Simulation summary

NbW in Cmm2 / r²SCAN+SOC / electronic density of states near the Fermi level (within about 0.2 eV) 0.703 states/eV per atom
B2 cadmium(II) oxide / vdW-DF3-opt2 / electronic density of states near the Fermi level (within about 0.2 eV) 0.329 states/eV per atom / average Fermi velocity 1.532 10⁵ m/s / ΔE relative to the WZ phase 318.5 meV atom⁻¹
Ta2Si in I4/mcm / optB88-vdW / electronic density of states near the Fermi level (within about 0.2 eV) 0.591 states/eV per atom
CdCo3O4 in P-4m2 / r2SCAN (remark: not the ground state) / electronic density of states near the Fermi level (within about 0.2 eV) 0.254 states/eV per atom / spin polarization P close to the Fermi level -90.49 % / largest local spin magnetic moment μ_spin 2.535 μ_B
tetragonal CaLaS2 in P4/mmm / LAK / electronic density of states near the Fermi level (within about 0.2 eV) 0.315 states/eV per atom / average Fermi velocity 7.173 10⁵ m/s
tetragonal VRu in P4/mmm / HISS+SOC / electronic density of states near the Fermi level (within about 0.2 eV) 0.848 states/eV per atom / average Fermi velocity 4.786 10⁵ m/s
trigonal SnPt2Se6 in P-3m1, (0001)-plane biaxial strain: +0.5% / HSE06+D3(BJ) / electronic density of states near the Fermi level (within about 0.2 eV) 0.083 states/eV per atom / ΔE vs. the undeformed cell 0.629 meV atom⁻¹ / mean in-plane stress (negative in compression) 0.908 GPa
tetragonal Sc2Rh4ZnGa in P4/mmm / WC / electronic density of states near the Fermi level (within about 0.2 eV) 0.328 states/eV per atom
SrAg2PbS4 in I-42m, +0.75% uniaxial strain along [100] / PBEsol / electronic density of states near the Fermi level (within about 0.2 eV) 0.533 states/eV per atom / ΔE vs. the undeformed cell 0.324 meV atom⁻¹ / longitudinal stress in uniaxial tension (+) or compression (−) 0.608 GPa
Ca3CuAl3Sn2 in P-62m / TM / electronic density of states near the Fermi level (within about 0.2 eV) 0.312 states/eV per atom
tetragonal ZnTi2Mo in P4/mmm / WC / electronic density of states near the Fermi level (within about 0.2 eV) 0.947 states/eV per atom / average Fermi velocity 3.236 10⁵ m/s
rhombohedral Y2PdTe in R-3m / PBEsol / electronic density of states near the Fermi level (within about 0.2 eV) 0.632 states/eV per atom / average Fermi velocity 3.325 10⁵ m/s / polycrystalline shear modulus in the Voigt-Reuss-Hill approximation 27.84 GPa / Young's modulus (Voigt–Reuss–Hill average) 73.61 GPa / elastic stiffness constant C11 104.3 GPa / elastic stiffness constant C12 40.28 GPa
tetragonal TiIn3 in I4/mmm / rMS-RPBEl / electronic density of states near the Fermi level (within about 0.2 eV) 0.498 states/eV per atom / average Fermi velocity 4.631 10⁵ m/s
tetragonal Sc3Au2Pt in P4/mmm / mBEEF / electronic density of states near the Fermi level (within about 0.2 eV) 0.549 states/eV per atom
cubic In (indium metal) in Im-3m / HSE06 / electronic density of states near the Fermi level (within about 0.2 eV) 0.428 states/eV per atom / average Fermi velocity 16.49 10⁵ m/s
rhombohedral LiCaRuGa3 in R3m, (0001)-plane biaxial strain: -0.75% / r²SCAN+SOC / electronic density of states near the Fermi level (within about 0.2 eV) 0.569 states/eV per atom / ΔE vs. the undeformed cell 0.921 meV atom⁻¹ / mean in-plane stress (negative in compression) -1.139 GPa
rhombohedral La2Rh3Ge in R-3m / LDA / electronic density of states near the Fermi level (within about 0.2 eV) 0.519 states/eV per atom
hexagonal Sc2SeP in P63/mmc / r²SCAN+rVV10 / electronic density of states near the Fermi level (within about 0.2 eV) 0.454 states/eV per atom
orthorhombic TiRh2 in Cmmm, (001)-plane biaxial strain: +1% / r2SCAN / electronic density of states near the Fermi level (within about 0.2 eV) 0.658 states/eV per atom / ΔE vs. the undeformed cell 2.971 meV atom⁻¹ / mean in-plane stress (negative in compression) 3.146 GPa
3R-niobium(IV) selenide, -1.5% uniaxial deformation along [11-20] / rVV10 / electronic density of states near the Fermi level (within about 0.2 eV) 0.975 states/eV per atom / average Fermi velocity 2.265 10⁵ m/s / ΔE vs. the undeformed cell 1.937 meV atom⁻¹ / longitudinal stress in uniaxial tension (+) or compression (−) -1.836 GPa
B8 aluminium arsenide, +2% uniaxial deformation along [0001] / HSE06 / electronic density of states near the Fermi level (within about 0.2 eV) 0.172 states/eV per atom / average Fermi velocity 6.636 10⁵ m/s / longitudinal stress in uniaxial tension (+) or compression (−) 2.735 GPa
tetragonal Sr2AlO4 in I4/mmm / LAK (remark: doubtful: the average over energy may be far from the value at the Fermi level itself, and can even change the other way) / electronic density of states near the Fermi level (within about 0.2 eV) 1.013 states/eV per atom
tetragonal Ti3InGa2 in P4/mmm / PBEsol / electronic density of states near the Fermi level (within about 0.2 eV) 0.739 states/eV per atom / polycrystalline shear modulus in the Voigt-Reuss-Hill approximation 69.44 GPa / Young's modulus (Voigt–Reuss–Hill average) 174.9 GPa / elastic stiffness constant C11 206.4 GPa / elastic stiffness constant C12 70.85 GPa / elastic stiffness constant C13 87.00 GPa
tetragonal ZrAgAl2 in P4/mmm / LDA / electronic density of states near the Fermi level (within about 0.2 eV) 0.383 states/eV per atom / average Fermi velocity 5.823 10⁵ m/s